{"compound": "Cu3Au-type MnNi3", "method": "DFT-PBEsol", "remark": "without LO-TO splitting", "top zone-centre optical mode [1/cm]": 300}